DFT results

At the r2SCAN+rVV10 level, the reaction Ge-Ge + CH3OH → Ge-OCH3 + H-Ge of one molecule with one Ge-Ge bond in amorphous-phase GeSe (at one 2.55 Å bond picked for a low transition state, with the attacked Ge bonded to 1 Se and 3 Ge, and the leaving Ge to 3 Se and 1 Ge at angles of 110°, 110° and 127° to the bond, with the molecule beside it, before it reacts) (remark: a learned potential made the glass; other bonds change too) shows a distance from the attacked Ge to the leaving Ge of 2.60 Å, a distance from the attacked Ge to the molecule's O of 3.50 Å, a distance from the molecule's O to the transferred H of 1.00 Å and a distance from the leaving Ge to the transferred H of 2.77 Å.